Formula; Symmetry; System; Theory; Result
Mn₄N₃; I4/mmm, #139; Mn-site Cu (5-fold site), 1 of 20 replaced; DFT (PBEsol); energy of substitution 1.64 eV
BiISr₂; R3̄m, #166; -; DFT (PBEsol); theoretical direct band gap 0.947 eV
(100)-oriented Nb₅V surface; C2/m, #12; 4.8-Å-thick slab; r2SCAN+SOC; work function Φ 3.64 eV
(112̄0)-oriented AuHfN surface; R3̄m, #166; 10.5-Å-thick slab; DFT (PBEsol); IP 3.95 eV